DFT results

formula	system	method	remark	result
glassy In₂O₃	O atom (bonded to 4 In; 3.09 Å from the defect) at an O vacancy holding one H (charge -1; as H on metal; the missing O was bonded to 3 In; nearest metals In at 1.8 Å, In at 1.9 Å, In at 2.2 Å, In at 3.5 Å and In at 3.5 Å)	LAK on r2SCAN geometries	such values missed their lab check; a learned potential made the glass; it may ionize in a larger cell; metals trap two of the electrons, and in HSE06 such forms are almost never as stable as charge +1	quadrupole coupling C_Q of ¹⁷O -1.98 MHz
a-InGaZnO (In:Ga:Zn = 4:1:1)	O atom (bonded to 2 In, 1 Ga and 1 Zn; 2.78 Å from the defect) at an O vacancy holding one H (charge +1; as H on metal; the missing O was bonded to 2 In, 1 Ga and 1 Zn; nearest metals In at 2.1 Å, Ga at 2.1 Å, In at 2.2 Å, Zn at 2.4 Å and Zn at 3.4 Å)	LAK on r2SCAN geometries	such values missed their lab check; a learned potential made the glass; the sign means little, as η is near 1	quadrupole coupling C_Q of ¹⁷O -2.30 MHz
glassy Ga₂O₃	O atom (bonded to 3 Ga at 1.87 to 1.95 Å) (the 3rd highest in coupling of 3 such), quenched sample no. 1, free of defects	LAK on r2SCAN geometries	such values missed their lab check; a learned potential made the glass	quadrupole coupling C_Q of ¹⁷O 5.05 MHz
a-InGaZnO (In:Ga:Zn = 1:3:2)	O atom (bonded to 1 In, 1 Ga and 2 Zn at 1.89 to 2.25 Å), quenched sample no. 7, free of defects	r2SCAN	such values missed their lab check; a learned potential made the glass	quadrupole coupling C_Q of ¹⁷O 1.69 MHz; field-gradient asymmetry η 0.55
non-crystalline In-Zn oxide of metal composition In:Zn = 1:1	O atom (bonded to 2 In and 2 Zn at 1.92 to 2.36 Å), quenched sample no. 1, free of defects	LAK on r2SCAN geometries	such values missed their lab check; a learned potential made the glass	quadrupole coupling C_Q of ¹⁷O 2.59 MHz
a-InGaZnO (In:Ga:Zn = 2:1:1)	O atom (bonded to 2 In and 2 Zn; 3.47 Å from the defect) at an O vacancy holding one H (charge +1; as H on metal; the missing O was bonded to 2 Ga and 1 Zn; nearest metals Ga at 1.9 Å, Zn at 1.9 Å, Ga at 2.4 Å, Ga at 2.4 Å and Ga at 3.4 Å)	HSE06 on r2SCAN geometries	such values missed their lab check; a learned potential made the glass; the sign means little, as η is near 1	quadrupole coupling C_Q of ¹⁷O 1.29 MHz
InGaZnO₄ (amorphous, low density, 4.75 g/cm³)	O atom (bonded to 2 Ga and 1 Zn; 3.26 Å from the defect) at an O vacancy (charge +2; the missing O was bonded to 1 In, 1 Ga and 1 Zn; nearest metals Zn at 1.9 Å, In at 2.2 Å, Ga at 2.5 Å, Ga at 3.2 Å and Ga at 3.3 Å)	LAK on r2SCAN geometries	such values missed their lab check; a learned potential made the glass	quadrupole coupling C_Q of ¹⁷O -4.74 MHz
a-InGaZnO (In:Ga:Zn = 5:1:3)	O atom (bonded to 3 In and 1 Zn; 3.64 Å from the defect) at interstitial H (charge -1; as a hydroxyl; nearest metals Zn at 2.4 Å, In at 2.5 Å, In at 2.6 Å, In at 2.9 Å and In at 3.1 Å)	LAK on r2SCAN geometries	such values missed their lab check; a learned potential made the glass; it may ionize in a larger cell; metals trap two of the electrons, and in HSE06 such forms are almost never as stable as charge +1; includes a lasting rearrangement of the glass; the sign means little, as η is near 1	quadrupole coupling C_Q of ¹⁷O -1.97 MHz
non-crystalline In-Zn oxide of metal composition In:Zn = 1:3	O atom (neighbours Zn at 1.95 Å (which has 4 O), Zn at 2.01 Å (4 O), Zn at 2.01 Å (3 O), In at 2.08 Å (5 O); 2.77 Å from the defect) at an O vacancy (charge 0; the missing O was bonded to 1 In and 3 Zn; nearest metals Zn at 1.6 Å, Zn at 1.8 Å, In at 1.9 Å, Zn at 3.1 Å and Zn at 3.2 Å)	LAK on r2SCAN geometries	such values missed their lab check; a learned potential made the glass; it may ionize in a larger cell	quadrupole coupling C_Q of ¹⁷O 2.52 MHz; field-gradient asymmetry η 0.17
amorphous In-Ga-Zn oxide (In:Ga:Zn = 2:1:2)	O atom (bonded to 2 In and 2 Zn; 2.80 Å from the defect) (the higher in coupling of 2 such) at an O vacancy (charge +2; the missing O was bonded to 1 Ga and 3 Zn; nearest metals Ga at 1.8 Å, Zn at 2.0 Å, Zn at 2.2 Å, Zn at 2.7 Å and In at 3.6 Å)	r2SCAN	such values missed their lab check; a learned potential made the glass	quadrupole coupling C_Q of ¹⁷O 3.47 MHz; field-gradient asymmetry η 0.27
non-crystalline In-Ga oxide of metal composition In:Ga = 1:1	O atom (bonded to 2 In and 1 Ga; 3.56 Å from the defect) at interstitial H (charge -1; as a hydroxyl; nearest metals In at 2.6 Å, In at 2.7 Å, Ga at 2.8 Å, In at 2.8 Å and In at 3.0 Å)	r2SCAN	such values missed their lab check; a learned potential made the glass; the structure isn't a minimum in HSE06; metals trap two of the electrons, and in HSE06 such forms are almost never as stable as charge +1; includes a lasting rearrangement of the glass	quadrupole coupling C_Q of ¹⁷O 4.81 MHz; field-gradient asymmetry η 0.69
amorphous In-Zn oxide (In:Zn = 1:2)	O atom (bonded to 3 In and 1 Zn at 2.01 to 2.24 Å), defect-free, quenched sample 2	r2SCAN with semicore states	such values missed their lab check; a learned potential made the glass	quadrupole coupling C_Q of ¹⁷O 3.27 MHz